PBEsol+SOC run on VCoPtPd (I-4m2), (100)-oriented surface, 3.7 Å thick finished: surface energy = 2.51 J/m2
GGA-PBEsol run on MgRhSb (F-43m), (110)-oriented surface, 13.1 Å thick finished: surface energy = 1.07 J/m2